Formula, Case, Method, Remark, Arrhenius activation energy of the reaction from the adsorbed state at 250 °C [eV], Base-10 logarithm of the Arrhenius A factor for reaction from the adsorbed precursor state in s⁻¹ at 250 °C, Decadic logarithm of the rate coefficient in s⁻¹ for reaction out of the adsorbed state at 250 °C, log10 of the rate constant of the reverse reaction in s⁻¹ at 250 °C, log10 of the reactive sticking coefficient at 250 °C
amorphous SiO2 with 4.1 OH/nm², "reaction Ru(chd)(CO)3 → Ru(chd)(CO)2* + CO (Ru(chd)(CO)3 = tricarbonyl(1,3-cyclohexadiene)ruthenium), 1.45 nm² cell, gas at 10 Pa", transition-state theory on r2SCAN+rVV10, this method missed its lab check on sticking probabilities; a lower path may exist; one patch of a glass that a learned potential made; the slab has a lower form; with estimated vibrations, 1.82, 14.9, -2.6, 11.7, -13.5